First-principles data

Task: estimate the HISS result for a regular O atom (as a self-trapping site) near the interface of amorphous HfO2 on amorphous SiO2 (1.1 Å into the amorphous HfO2 from interface 1, at a site bonded to 2 Hf, Fermi level at the VBM of amorphous HfO2) (remark: one site in one model; not checked against measurements).
Answer: formation energy of the +2 charge state from the as-built neutral site -1.56 eV, formation energy of the +1 charge state from the as-built neutral site -0.60 eV and formation energy of the 0 charge state from the as-built neutral site 0.00 eV